DFT results

PBEsol ΔSCF on r2SCAN+rVV10 geometries gives an N atom (bonded to 2 H and C, and to W of the surface) of intact adsorbed aniline on bare (110)-oriented tungsten surface (adsorption density 0.88 nm⁻²) (remark: its lab check passed, but had no case like this) a core-level N 1s binding energy (from the Fermi level, calibrated to one measured line) of 400.55 eV.
RPBE-D3//r2SCAN+rVV10 gives H2O adsorbed on bare α-MoO3(010) (coverage 0.77 per nm², intact) an adsorption energy (negative if bound) of -0.21 eV.
PBEsol + Boltzmann transport gives L10 CdPd (remark: the same calculation in r2SCAN missed its lab check) a phonon-limited resistivity at 373 K (along a) of 5.26 μΩ cm, a phonon-limited resistivity at 373 K (along c) of 2.64 μΩ cm and a phonon-limited resistivity at 373 K (averaged over directions) of 3.95 μΩ cm.
LAK on r2SCAN geometries predicts that an O atom (bonded to 2 Ga and 1 Zn; 3.09 Å from the defect) at interstitial H (charge -1; as a hydroxyl; nearest metals Zn at 2.6 Å, Ga at 2.6 Å, Ga at 2.7 Å, In at 3.3 Å and In at 3.3 Å) in amorphous In-Ga-Zn oxide (In:Ga:Zn = 1:3:2) (remark: such values missed their lab check; a learned potential made the glass; metals trap two of the electrons, and in HSE06 such forms are almost never as stable as charge +1) has a quadrupole coupling C_Q of ¹⁷O of 4.65 MHz.
rev-vdW-DF2 with HSE06 band edges gives the C_O defect in rutile tin(IV) oxide (using elemental reference phases for the atomic chemical potentials) (remark: an unsure finite-size correction; not checked against measurements) a formation energy with Fermi level in mid gap of 3.66 eV and a most stable charge with Fermi level in mid gap of 4 e.
RPBE gives interfacial Si at coincident Mo(110)/TiN(001) (interfacial solute density of one atom per 0.84 nm², 12:10 surface cells in coincidence at 26.2°, TiN side strained by -1.9% and -4.1%) (remark: the same calculation in r2SCAN missed its lab check; an idealized interface, with no sites tried inside the TiN; the fracture surfaces are metastable) a Rice-Wang change in the work of separation per solute atom (negative if embrittling) (solute on the Mo fracture surface) of -0.82 eV.
B2GP-PLYP-D3(BJ)//ωB97X-D3(BJ) gives the gas-phase dissociative ionization e⁻ + Nb(NtBu)F → Nb(NtBu)⁺ + F + 2 e⁻ (remark: not checked against measurements) a thermochemical threshold energy at 0 K of 12.42 eV.
DD-r2SCAN predicts that the V_S–V_S pair in zinc-blende ZnS (lowest formation energy configuration for each q) (remark: not checked against measurements) has a lowest principal value of the elastic dipole (positive if it expands the crystal) (charge 0) of -19.1 eV, a middle principal value of the elastic dipole (positive if it expands the crystal) (charge 0) of -17.3 eV and a highest principal value of the elastic dipole (positive if it expands the crystal) (charge 0) of -9.7 eV.
HSE06 predicts that lithium hopping between interstitial positions in anatase titanium(IV) oxide in I4₁/amd, #141 (path: the lowest for long-range travel, charge +1) (remark: not checked against measurements) has a migration barrier of 0.58 eV, a migration volume (positive if pressure raises the barrier) of 0.6 Å³, a slope of the migration barrier with tensile biaxial strain in the (001) plane of 17 meV/%, a slope of the migration barrier with tensile strain under uniaxial stress along [100] (minimum over orientations) of -42 meV/% and a slope of the migration barrier with tensile strain under uniaxial stress along [100] (maximum over orientations) of 56 meV/%.
r2SCAN ΔSCF gives a Zn atom (neighbours O at 1.85, 1.90 and 2.00 Å; nearest metal Zn at 3.00 Å; 2.04 Å from the defect) at an O vacancy (charge +2; the missing O was bonded to 1 Ga and 2 Zn; nearest metals Zn at 2.0 Å, Zn at 2.0 Å, Ga at 2.6 Å, Ga at 2.9 Å and In at 3.7 Å) in InGaZnO₄ in the amorphous phase (remark: not checked against measurements; a learned potential made the glass; includes a lasting rearrangement of the glass; without the cell's charged background, about 0.2 eV higher per unit of positive charge) a core-level Zn 2p binding-energy shift (relative to its element's mean in the defect-free film) of 0.92 eV.
r2SCAN predicts that an In atom (bonded to 4 O; to 6 O without the defect; 2.50 Å from the defect) at interstitial H (charge +1; as a hydroxyl; nearest metals In at 2.5 Å, Zn at 2.5 Å, Zn at 2.5 Å, Ga at 2.7 Å and Ga at 3.0 Å) in amorphous In-Ga-Zn-O (In:Ga:Zn = 3:1:2) (remark: such values missed their lab check, which had only other elements; a learned potential made the glass) has a quadrupole coupling C_Q of ¹¹⁵In of 124 MHz and a field-gradient asymmetry η of 0.66.
DD-RSH-CAM gives the Asᵢ defect in monoclinic zirconium(IV) oxide (remark: a lower state may be missing; an unsure finite-size correction; this method missed its lab check) a transition level above valence band (+5/+3) of 2.07 eV and a transition level below conduction band (+5/+3) of 4.22 eV.
HSE06 on r2SCAN geometries gives an In atom (bonded to 6 O; 3.99 Å from the defect) at an O vacancy holding two H (charge 0; as two H on metals; the missing O was bonded to 3 In and 1 Zn; nearest metals In at 2.1 Å, In at 2.1 Å, In at 2.1 Å, In at 3.3 Å and In at 3.8 Å) in amorphous In-Ga-Zn-O (In:Ga:Zn = 4:1:1) (remark: such values missed their lab check, which had only other elements; a learned potential made the glass; includes a lasting rearrangement of the glass) a quadrupole coupling C_Q of ¹¹⁵In of -195 MHz.
RPBE//rev-vdW-DF2 predicts that CH3CCH2 adsorbed on Al-terminated γ-TiAl(110) (remark: the same calculation in rev-vdW-DF2 missed its lab check) has a formation energy (against CH4(g) and H2(g)) of 3.73 eV.
r2SCAN + harmonic transition-state theory predicts that B migration by the interstitial mechanism in Ni3Si in Pm-3m (remark: not checked against measurements; most of the impurity would be trapped at vacancies, so a measured diffusivity would be lower) has a log10 of the diffusivity in m²/s (100 °C) of -25.1, a log10 of the diffusivity in m²/s (400 °C) of -16.3, a log10 of the diffusivity in m²/s (800 °C) of -12.2, an activation energy of diffusion (Arrhenius slope at 400 °C) of 1.47 eV and a log10 of the diffusion prefactor D0 in m²/s (400 °C) of -5.3.
PBE0-D3(BJ)//ωB97X-D3(BJ) gives the reaction MgH(CH=CH2)(g) + e⁻ → MgH(g) + C₂H₃⁻(g) (remark: not checked against measurements) a thermochemical threshold energy at 0 K of 2.36 eV.
r2SCAN predicts that a Zn atom (bonded to 3 O and 1 H; to 4 O without the defect; 1.73 Å from the defect) at interstitial H (charge -1; as H on metal; nearest metals Zn at 1.6 Å, Zn at 1.7 Å, In at 2.6 Å, Ga at 2.9 Å and Zn at 3.2 Å) in amorphous In-Ga-Zn-O (In:Ga:Zn = 2:1:1) (remark: such values missed their lab check; a learned potential made the glass; usually not the lowest form at this charge; includes a lasting rearrangement of the glass) has a quadrupole coupling C_Q of ⁶⁷Zn of -26.7 MHz and a field-gradient asymmetry η of 0.55.
r2SCAN+rVV10 gives Si(111) terminated with 1 ML H (one per top Si atom) and loaded with 5.2 HF/nm² (1.15 nm² slab cell) (remark: a rebuilt layer, which a real surface needn't reach) a mean Bader charge before the modification (lifted surface Si bonded to 2 F of the added atoms) of -0.01 e, a mean Bader charge after the modification (lifted surface Si bonded to 2 F of the added atoms) of 2.33 e, a mean length of the intact back bonds to Si before the modification (lifted surface Si bonded to 2 F of the added atoms) of 2.346 Å and a mean length of the intact back bonds to Si after the modification (lifted surface Si bonded to 2 F of the added atoms) of 2.341 Å.
r2SCAN gives an ordered alloy with Ga on 1 of 6 Al sites in AlN in P63mc (wurtzite structure, neutral Al5GaN6 cell of symmetry P31m, in tension along [0001], other stresses relaxed) a transverse strain (perpendicular to the load and to [2-1-10], at 15% tensile strain) of -1.3 %, a transverse strain (perpendicular to the load and to [2-1-10], at 16.2% tensile strain) of -1.2 % and a transverse strain (perpendicular to the load and to [2-1-10], at 17.5% tensile strain) of -0.9 %.
r2SCAN gives tetragonal (P42/nmc) HfO2 with N on 6.25% of the anion sites and compensating vacancies on 3.12% of the O sites (stress-free, Hf32O58N4 cell) (remark: not checked against measurements; the tetragonal cell is distorted, and is tetragonal only on average) a mean optical permittivity of 4.88.
RPBE//rev-vdW-DF2 gives cyclo[C(CH2)CHCHCHCH] adsorbed on Si-terminated HfSi(210) (axes b < c < a) (remark: the same calculation in rev-vdW-DF2 missed its lab check) an adsorption energy (negative if bound) of -1.21 eV and a formation energy (against CH4(g) and H2(g)) of 7.22 eV.
r2SCAN-D4//ωB97X-D3(BJ) predicts that the gas-phase dissociative ionization e⁻ + IrCp → Ir⁺ + Cp + 2 e⁻ (remark: not checked against measurements; includes a large, rough spin-orbit shift; a ground state's spin is unsure) has a thermochemical threshold energy at 0 K of 11.88 eV.
ωB97M-V/SMD//B3LYP-D4 with no outer waters and a literature proton hydration energy predicts that the aqueous half-reaction [Cu(C2H7NO)(H2O)4]²⁺ + e⁻ ⇌ [Cu(C2H7NO)(H2O)2]⁺ + 2 H2O (ligand, in any protonation state: ethanolamine) (remark: this method missed its lab check; the method's mean absolute error on like measurements is 0.49 V) has a standard reduction potential vs SHE of 0.51 V.
rev-vdW-DF2//PBE0-D3(BJ) predicts that the gas-phase reaction AlH2(CH3) → AlH(CH2) + H2 (remark: the same calculation in ωB97M-V missed its lab check on main-group barriers) has an activation enthalpy at 298 K (one step) of 257.2 kJ/mol.